Measurements on bulk SnSe2 (CdI2 type (C6), P-3m1) find a smallest direct gap of 1.62 eV (direct transition, optical absorption).
Task: estimate the HSE06@PBE result for a freestanding sheet of 1T-tin diselenide (4-layer).
Answer: computed smallest direct gap 1.491 eV